Computed values

r2SCAN+SOC predicts that cubic CrRu [No. 221] has a total magnetic moment per atom of 1.08 μ_B/atom. DFT (PBEsol) gives orthorhombic Cu4AlGa [No. 47] a bulk modulus B of 143 GPa. rev-vdW-DF2 predicts that SnGe3Se2Te2 [R3m] (-0.75% uniaxial strain along [1-100]) (remark: doubtful) has a harmonic average of the effective mass of holes over crystal directions of 0.190 m₀. DFT (PBEsol) predicts that orthorhombic Mn3Fe3PdNi [No. 63] (at 4.5 GPa) has a total magnetic moment per atom of 1.97 μ_B/atom. DFT (PBEsol) predicts that BaAg2TiSSe3 [Cm] has a mean atomic volume of 25.3 Å^3/atom. r2SCAN meta-GGA gives monoclinic Rb4NaLiB2P4 [No. 8] a harmonic average of the effective mass of holes over crystal directions of 1.273 m₀ and a median optical excitation energy of 4.660 eV. r2SCAN meta-GGA predicts that CdZn4SeTe4 [Cm] (+2.4% shear strain between [0001] and [1-100]) has a mean distance to the closest neighbouring atom of 2.610 Å, a minimum first-shell coordination distance d_min of Zn of 2.458 Å and a longest Zn bond length in the first coordination shell of 2.656 Å. r2SCAN meta-GGA predicts that tetragonal Ta2Au3 [No. 139] has a unit-cell parameter a of 2.910 Å, a lattice constant c of 20.55 Å, a volumetric mass density of 18.18 g/cm3, a mean distance to the closest neighbouring atom of 2.873 Å, a minimum first-shell coordination distance d_min of Au of 2.864 Å and a longest Au bond length in the first coordination shell of 3.000 Å. DFT (PBEsol) predicts that cubic ScNi4Zn [No. 216] has a near-Fermi-level density of states (DOS, window half-width ≈ 0.2 eV) of 0.622 states/eV per atom. HSE06 hybrid DFT gives Sr2GeTe4 [P21/m] (on the lattice of Ba2GeTe4) a calculated electronic band gap of 1.00 eV. PET-OMat-S (machine-learned potential) predicts that NiCoPd3Al [P-6m2] has a ΔEf of -0.23 eV/atom. DFT (PBEsol) predicts that SrCuSF [P4/nmm] (-3.6% uniaxial strain along [001], other dimensions held) (remark: doubtful) has a harmonic average of the effective mass of holes over crystal directions of 0.852 m₀.